compound & space group & case & method & remark & result \\
\hline
GaIn2Sb2As & Cm & - & GGA-PBE & doubtful & θ_D from elastic constants 219.1 K \\
TaScO4 & P2_1/c & - & MS2 & - & m_h* (harmonic average over directions) 2.619 mₑ \\
TiTe2 & - & freestanding sheet & HSE & doubtful: this k-mesh is coarse for a metal & work function 4.78 eV \\
InBSb2 & R3m & at a pressure of 3 GPa & optB88-vdW & - & near-Fermi-level density of states (DOS, window half-width ≈ 0.2 eV) 0.215 states/eV per atom; average Fermi velocity 4.608 10⁵ m/s \\
AlCoAg2 & P4/mmm & at a pressure of 6 GPa & rev-vdW-DF2 & - & average Fermi velocity 3.156 10⁵ m/s \\
TaScBa2O6 & P4/mmm & - & GGA-PBE & - & mean atomic volume 14.3 Å^3/atom \\
SnSiO4 & I-4m2 & - & GW (G0W0 from PBE) & - & calculated band gap 4.12 eV \\
AuCs2AsI6 & I4/mmm & - & GGA-PBEsol & - & mean atomic volume 37.9 Å^3/atom \\